Calculated properties

PBEsol on rescaled r2SCAN geometries predicts that an isolated 0.62 nm thick (110) slab of CoSi (P2₁3) (12 atomic planes, Si termination top and bottom (termination plane 0.58 Å above the next Co/Si plane), top face covered by 3.7 H/nm² in an ordered layer) (remark: functionals differ widely on its moments) has a density of states at the Fermi energy per conductor atom of 0.637 states/(eV atom).
PBEsol on rescaled r2SCAN geometries predicts that a free-standing wire, 1.18 nm across and running along [2-1-10], of TaSi₂ (P6₂22) (Ta₁₂Si₂₄ per period, 36 atoms in total) (remark: partly reconstructed from the ideal cut) has a N(E_F) of 0.509 states/(eV atom).